Simulation summary

compound	symmetry	system	method	vacuum work function [eV]
ThCr2Si2-type Rh2BaAs2	I4/mmm	(101)-oriented surface, 3.8 Å film	PBEsol	4.37
rhombohedral AgPtRu2	R3m	(11-20)-oriented surface, 5.4 Å film	r²SCAN+SOC	4.54